{"compound": "Bi1 K2 Sn1", "space_group": "Pbcm", "method": "r²SCAN", "enthalpy of formation [eV atom⁻¹]": -0.45}
{"compound": "Bi2 S2 Te1", "space_group": "R3m", "method": "vdW-DF3-opt2", "enthalpy of formation [eV atom⁻¹]": -0.35}
{"compound": "NiPdSi2", "space_group": "Pmn21", "method": "r²SCAN", "enthalpy of formation [eV atom⁻¹]": -0.44}
{"compound": "Ba1 Mg2 P2", "space_group": "P3̄m1", "method": "r²SCAN", "enthalpy of formation [eV atom⁻¹]": -1.13}
{"compound": "As1 Ge32 Se31", "space_group": "Pm3̄m", "method": "r²SCAN", "enthalpy of formation [eV atom⁻¹]": -0.13}
{"compound": "Gd1 K1 O3 Pd1", "space_group": "C2/m", "method": "r²SCAN", "enthalpy of formation [eV atom⁻¹]": -2.08}
{"compound": "Li2ReBr6", "space_group": "R-3", "method": "r²SCAN+rVV10", "enthalpy of formation [eV atom⁻¹]": -1.03}
{"compound": "B1 Li1 Mg1 N2", "space_group": "I4̄m2", "method": "r²SCAN", "enthalpy of formation [eV atom⁻¹]": -1.08}
{"compound": "Ag1 As1 O2", "space_group": "C2", "method": "HSE", "enthalpy of formation [eV atom⁻¹]": -0.84}
{"compound": "Be8 P16 Re1 Si4 Sn3", "space_group": "I4̄", "method": "r²SCAN", "enthalpy of formation [eV atom⁻¹]": -0.30}
{"compound": "ordered Hg₀.₅Zn₀.₅GeAs₂", "space_group": "I4̄", "method": "r²SCAN", "enthalpy of formation [eV atom⁻¹]": -0.11}
{"compound": "Cl6 Cs2 Rb1 Y1", "space_group": "Fm3̄m", "method": "r²SCAN", "enthalpy of formation [eV atom⁻¹]": -2.46}